formula  system  theory  remark  isotropic hyperfine parameter a for ²⁷Al [MHz]  ²⁷Al dipolar hyperfine coupling b (A∥ = a_iso + 2b) [MHz]
α-Al2O3  C–vacancy defect pair (C(O)–V(O)), charge -1, spin 1/2, about C1 symmetry, nucleus: Al with 5 O at 1.86 to 1.97 Å, with the most spin  PBEsol on HSE06 geometries  the isotropic part lacks core polarization  329  18.4
wurtzite AlN  Si replacing N (Si(N)), charge +1, spin 1, about Cs symmetry, nucleus: Al with 4 N at 1.86 to 2.27 Å and 1 Si at 2.41 Å, 2.41 Å from the atom with the most spin  HSE06  the isotropic part lacks core polarization  -7.29  7.09